Computed values

With r2SCAN, we obtain for a freestanding sheet of AlBN2 (remark: doubtful: the cell and its end members may not have kept one structure) a mixing energy relative to isostructural BN and AlN sheets of 299.1 meV atom⁻¹.
With LDA, we obtain for a freestanding sheet of AlB3N4 (remark: doubtful: the cell and its end members may not have kept one structure) a mixing energy relative to isostructural BN and AlN sheets of 251.2 meV atom⁻¹.
With PBEsol, we obtain for a freestanding sheet of Al3BN4 (remark: doubtful: the cell and its end members may not have kept one structure) a mixing energy relative to isostructural BN and AlN sheets of 194.8 meV atom⁻¹.